Within HSE06, the (010) Au$_{4}$Cu$_{2}$Zn$_{3}$ surface (No. 12) (7.6 Å thick) (remark: doubtful: it includes the strain energy of another functional's geometry) is found to have a γ$_{surf}$ of 1.15 J m⁻².

Within HSEsol+SOC, the (001) Au$_{2}$Cu surface (No. 139) (22.9 Å thick) (remark: doubtful: it includes the strain energy of another functional's geometry) is found to have a γ$_{surf}$ of 1.03 J m⁻².

The (100) surface of SrInP (P4/nmm) (8.6 Å film) was studied in PET-OMat-S (machine-learned potential), where its γ$_{surf}$ equals 0.63 J m⁻².

the (110) RhNiCuGa surface (No. 216) (4.1 Å thick) was studied in HSE06 (remark: doubtful: it includes the strain energy of another functional's geometry), where its γ$_{surf}$ equals 1.78 J m⁻².